Computed values

We ran RPBE//r²SCAN+rVV10 on the reaction Cl(g) → Cl(surface) on Cl/Pd(100) with 3.3 Cl atoms nm⁻² adsorbed on the originally clean surface (cell area 1.21 nm²) (remark: r2SCAN+rVV10 missed its lab check; its electronic state is in doubt; r2SCAN+rVV10's magnetism here may be an artefact) and found that its mean reaction energy (from zero up to this coverage) is -2.80 eV.

When an O atom (bonded to 2 In, 1 Ga and 1 Zn; 3.18 Å from the defect) at interstitial H (charge -1; as H on metal; nearest metals Zn at 1.7 Å, Ga at 2.0 Å, Zn at 2.0 Å, Ga at 3.1 Å and Zn at 3.2 Å) in amorphous oxide with a metal composition of In:Ga:Zn = 2:1:2 is calculated with LAK on r²SCAN geometries (remark: such values missed their lab check; a learned potential made the glass; usually not the lowest form at this charge), the quadrupole coupling C_Q of ¹⁷O is 3.44 MHz.

When substitutional Ir on the Ti site (IrTi) in antiferrodistortive O3SrTi (net magnetization 1 μB (q = 0), 0 μB (q = -1)) is calculated with HSE06 (remark: depends on the cell's size; may include a distortion of the host itself), the transition level above valence band (0/-1) is 1.88 eV and the transition level below conduction band (0/-1) is 1.48 eV.

When an O atom (neighbours Ga at 1.86 Å (which has 5 O), In at 2.03 Å (5 O), In at 2.20 Å (6 O)) in amorphous In-Ga-Zn oxide (In:Ga:Zn = 1:3:2) (defect-free, quenched sample 5, 1 eV broadening, energy scale calibrated to ZnO's measured peak) is calculated with r²SCAN with a full core hole (remark: not checked against measurements; a learned potential made the glass), the peak cross-section of the O K-edge absorption (1st of 3 peaks) is 0.88 Mb, the peak cross-section of the O K-edge absorption (2nd of 3 peaks) is 0.87 Mb and the peak cross-section of the O K-edge absorption (3rd of 3 peaks) is 0.58 Mb.

When the reaction Zr(CH3CH(CH2)CH3)I3* + H* → ZrI3* + CH3CH(CH3)CH3* on Al-terminated D023-ZrAl3(110) is calculated with optB88-vdW//rev-vdW-DF2 (remark: the same calculation in rev-vdW-DF2 missed its lab check), the activation barrier from the separately adsorbed reactants is 0.70 eV.

When an ordered monolayer of the amine C4H11N (R-NH2 → RNH2*, R = butyl) on bare rutile TiO2(110) (5.23 molecules per nm², 2 per cell) is calculated with BEEF-vdW on rev-vdW-DF2 geometries (remark: not checked against measurements; sensitive to the slab's thickness; not every molecule is bonded to the surface), the reaction energy per molecule (from the uncoated surface and the gas, negative if favourable) is -0.95 eV.

We ran r²SCAN on HSE06 geometries on the Y-Y pair (YHf–YHf) in ferroelectric orthorhombic HfO2 (charge -1, spin 1/2, about C1 symmetry, nucleus: Y with 7 O at 2.19 to 2.33 Å, part of the defect, 3.86 Å from the atom with the most spin) (remark: this charge is never the stable one; the electron may be partly the host's own) and found that its net spin on the atom (in its Voronoi cell) is -0.001 electrons.

We ran HSE06 on an added Si atom (bonded to 1 O at 1.65 Å and 3 Si at 2.23 to 2.25 Å; 0.2 Å into the amorphous SiO2 from the interface) at Si on C's site (charge 0; 0.2 Å into the amorphous SiO2 from the interface) in a stack of 4H-SiC(1-100) with an overlayer of SiO2 (remark: one small model of the interface) and found that its intrinsic-atomic-orbital (IAO) charge of Si (ground state) is 0.37 e.